First-principles data

With PBEsol, we obtain for an Au(Al) center in B3 aluminium antimonide (1-in-27 replacement) a substitution energy of 1.2 eV.
With r2SCAN+D3(BJ)-ATM, we obtain for Se substituting for Te in NaAu3TiTe4 [P-43m] (1 in 16) a substitution energy of -0.4 eV.
Calculations on an In(Si) center in stannite Cu₂HgSiTe₄ [I4̄2m] (1-in-5 replacement) with r2SCAN (remark: doubtful) yield a substitution energy of -0.8 eV.
Calculations on a Cl(O) center (next to 1 Bi) in La₆BiO₁₂ [R3̄] (1-in-24 replacement) with HSE06 (remark: doubtful: the cell isn't fully relaxed) yield a substitution energy of -1.2 eV.
Calculations on Co substituting for Nb in Nb3Ir [Pm-3n] (1 in 24) with r2SCAN yield a substitution energy of 1.4 eV.
With r2SCAN, we obtain for a Ce(Ti) center in Cu3Au-type TiPt₃ (1-in-8 replacement) a substitution energy of 0.3 eV.
Calculations on a Br(S) center in Cd₃STe₂ [Imm2] (1-in-5 replacement) with PBEsol yield a substitution energy of 0.7 eV.
Calculations on a Br(O) center (site 1 of 7) in Ba₃V₄O₁₃ [C2/c] (1-in-26 replacement) with r2SCAN+D3(BJ) (remark: doubtful: it includes the strain energy of another functional's geometry) yield a substitution energy of 3.9 eV.
Calculations on a Pt(Mo) center in γ-molybdenum monocarbide (1-in-18 replacement) with LDA (remark: doubtful: it includes the strain energy of another functional's geometry) yield a substitution energy of 3.0 eV.
Calculations on a Si(P) center (site 2 of 3) in Ga₇NP₃As₃ [Cm] (1-in-9 replacement) with MACE-MPA-0+D3(BJ) (machine-learned potential) (remark: doubtful: the cells may differ in a second way, such as a distortion that only some of them made, so their differences needn't come from the stated change) yield a substitution energy of 1.0 eV.
Calculations on Sn substituting for In in LaZnIn [P63mc] (1 in 8) with optB88-vdW (remark: doubtful: it includes the strain energy of another functional's geometry) yield a substitution energy of -0.4 eV.
With r2SCAN, we obtain for Au substituting for Zn in stannite Cu2ZnSiTe4 [I-42m] (1 in 4) a substitution energy of 1.0 eV.
With r2SCAN+D3(BJ), we obtain for a Tl(Ga) center in MgGa₂SnAs₄ [I4̄2m] (1-in-8 replacement) (remark: doubtful: it includes the strain energy of another functional's geometry) a substitution energy of 1.1 eV.
With SevenNet-l3i5+D3(BJ) (machine-learned potential), we obtain for Sb substituting for Te (site 3 of 6) in Cd4Hg3SeTe6 [P1] (1 in 12) a substitution energy of 0.8 eV.
Calculations on a Cr(Ge) center (6-fold site) in CaGe₂O₅ [Pbam] (1-in-8 replacement) with r2SCAN yield a substitution energy of -0.9 eV.
With PBEsol, we obtain for an Ag(Cu) center in SrCu₄As₂ [P4₂/mnm] (1-in-16 replacement) a substitution energy of 0.1 eV.
Calculations on a Mo(Mg) center in magnesium aluminium oxide spinel [Fd3̄m] (1-in-8 replacement) with PBEsol yield a substitution energy of 7.9 eV.
With PET-OMAD-S (machine-learned potential), we obtain for a Si(Ge) center (next to 1 Ge and 4 Rh) in Y₂IrRh₃Ge₄ [C222] (1-in-12 replacement) a substitution energy of -0.6 eV.
With HSE06, we obtain for a Ti(V) center (site 4 of 4) in V₁₅Rh [Pm3̄m] (1-in-30 replacement) (remark: doubtful: the cells may differ in a second way, such as a distortion that only some of them made, so their differences needn't come from the stated change) a substitution energy of 0.2 eV.
With SevenNet-0 (machine-learned potential), we obtain for a Cl(B) center in dichromium boride (Cr₂B) [I4/mcm] (1-in-8 replacement) a substitution energy of 6.8 eV.
Calculations on Pb substituting for Ag in Ag2ZnSnS4 [I-42m] (1 in 8) with PET-OMAD-S (machine-learned potential) yield a substitution energy of 0.4 eV.
Calculations on a Pb(Hf) center in dihafnium silicide (Hf₂Si) [I4/mcm] (1-in-16 replacement) with r2SCAN+SOC (remark: doubtful: it includes the strain energy of another functional's geometry) yield a substitution energy of 2.6 eV.
Calculations on a Ta(Zr) center (site 2 of 3) in Zr₂S₃ [P3̄1c] (1-in-16 replacement) with LDA (remark: doubtful: it includes the strain energy of another functional's geometry) yield a substitution energy of 1.8 eV.
Calculations on a Li(Ca) center in Ca₂MgCu₃Sn₄ [C222] (1-in-6 replacement) with HSE06 (remark: doubtful: the cells may differ in a second way, such as a distortion that only some of them made, so their differences needn't come from the stated change) yield a substitution energy of 1.6 eV.
Calculations on a Cl(Se) center in YScSe₂ [R3̄m] (1-in-14 replacement) with PET-OMat-S (machine-learned potential) yield a substitution energy of 0.7 eV.
Calculations on a Zr(In) center in D022 Pd₃In (1-in-8 replacement) with LDA (remark: doubtful: it includes the strain energy of another functional's geometry) yield a substitution energy of -1.4 eV.
With PBEsol, we obtain for a Fe(Al) center (site 1 of 2) in Ti₂Ru₅Al₃ [P1̄] (1-in-9 replacement) a substitution energy of 1.6 eV.
With r2SCAN, we obtain for Zn substituting for Ge (6-fold site) in Ca3Mg4Ge4 [C2/m] (1 in 12) a substitution energy of 1.4 eV.
Calculations on a Sn(Ta) center in γ′-TaCo₃ (1-in-8 replacement) with optPBE-vdW yield a substitution energy of 1.7 eV.
Calculations on a Zn(Al) center (site 2 of 2) in V₁₂Al₃Ge [Pmmm] (1-in-6 replacement) with r2SCAN+D3(BJ)-ATM yield a substitution energy of 0.7 eV.
With mBEEF, we obtain for an O(N) center (next to 4 Hf, 1 Mo and 1 Ti) in Hf₂TiMoN₂ [Amm2] (1-in-8 replacement) (remark: doubtful: it includes the strain energy of another functional's geometry) a substitution energy of -1.2 eV.
With r2SCAN+D3(BJ), we obtain for P substituting for S (site 1 of 3) in wurtzite-stannite Cu2ZnGeS4 [Pmn21] (1 in 16) (remark: doubtful: it includes the strain energy of another functional's geometry) a substitution energy of 1.4 eV.